| compound | symmetry | system | method | remark | result |
|---|---|---|---|---|---|
| MnCu2Ga | F-43m | - | RPA@PBEsol | doubtful: it includes the strain energy of another functional's geometry | ΔE relative to Fm-3m 33.81 meV atom⁻¹ |
| monoclinic La3AsS3 | #11 | under uniaxial strain of +1.6% in the [001] direction, other dimensions fixed | PBEsol | doubtful: the gap is so narrow that the bands may be inverted | hole conductivity effective mass (directional harmonic mean) 0.827 m0 |
| Mn3PtPdNi7 | Pmmm | - | PBEsol | - | cell volume per atom 11.7 Å³ per atom |
| rhombohedral CuInGe2O6 | #146 | constrained to the CuInSi2O6 lattice | r²SCAN | - | mean NN distance 1.863 Å; ⟨d_NN⟩ (Ge site, 6-fold coordination) 1.858 Å |
| tetragonal Na3MoO4 | #121 | - | TM | doubtful: it includes the strain energy of another functional's geometry | enthalpy of formation -1.82 eV atom⁻¹ |
| LaMnSiN | P4/nmm | no spin | LDA | - | calculated E_g 0.00 eV |
| CaCu2Sn2 | I4/mmm | - | PBEsol | - | enthalpy of formation -0.30 eV atom⁻¹ |
| AmI3 | P63/m | - | PBEsol | - | Hill shear modulus 10.86 GPa; Hill-averaged Young's modulus 27.69 GPa; elastic stiffness coefficient c11 26.49 GPa; elastic stiffness coefficient c12 11.12 GPa; elastic stiffness coefficient c13 20.43 GPa; elastic stiffness coefficient c33 43.33 GPa |
| triclinic Ag4SiGeS6 | #1 | uniaxial [100] strain of +1% | PBEsol | - | calculated direct gap E_g,dir 0.658 eV |
| monoclinic Pb2ZnO2Cl2 | #12 | - | r2SCAN+rVV10 | - | cell volume per atom 19.8 Å³ per atom |
| tetragonal Mn2Fe3Ni2 | #107 | -1% (110) biaxial strain | r²SCAN | doubtful | spin polarization near the Fermi level -11.25 %; maximum spin magnetic moment on a single atom 2.996 Bohr magnetons |
| trigonal NaFeAlH6 | #149 | - | TASK | - | m_e* 1.13 m0 |
| orthorhombic Ag2MgCl2Br2 | #65 | - | SevenNet-0+D3(BJ) (machine-learned potential) | - | enthalpy of formation -1.07 eV atom⁻¹ |
| cubic K2ZrTaO6 | #225 | - | SevenNet-l3i5 (machine-learned potential) | without LO-TO splitting | highest phonon wavenumber at q = 0 (without LO–TO splitting) 848 1/cm |
| orthorhombic Ba2ScBiZr2O9 | #65 | - | revTPSS | doubtful: it includes the strain energy of another functional's geometry | enthalpy of formation -2.94 eV atom⁻¹ |
| tetragonal Fe2CrCSn | #123 | +2% (001) biaxial strain | PBEsol | - | cell parameter a 3.911 Å; c-axis length 3.838 Å; calculated density 8.324 g cm⁻³; mean NN distance 2.098 Å; minimum first-shell distance around Cr 1.919 Å; longest center-to-vertex distance in the Cr coordination polyhedron 1.919 Å |
| trigonal Zr2NbSe3Te3 | #156 | - | HSE06 | - | calculated E_g 0.00 eV |
| orthorhombic C6H18AlCl3N2 | #62 | uniaxial [100] strain of +2% | rVV10 | - | m_e* 1.29 m0 |
| rhombohedral In4Al3As4P3 | #160 | at 3 gigapascals | r²SCAN | doubtful | m_e* 0.37 m0 |
| monoclinic MgAg5 | #12 | - | r²SCAN | - | bulk modulus B 93 GPa |
| monoclinic Ba3Ag2P4 | #12 | - | r²SCAN | - | cell volume per atom 25.3 Å³ per atom |
| hexagonal Zr3PtPdNiCd3 | #189 | - | MACE-MPA-0 (machine-learned potential) | - | cell volume per atom 19.0 Å³ per atom |
| Pd4AgAu2 | C2 | C2 order | SCAN+rVV10 | - | DOS near E_F (about ±0.4 eV) 1.016 states/eV per atom |
| trigonal In4B2As5Sb | #156 | - | BEEF-vdW | without LO-TO splitting | highest phonon wavenumber at q = 0 (without LO–TO splitting) 600 1/cm |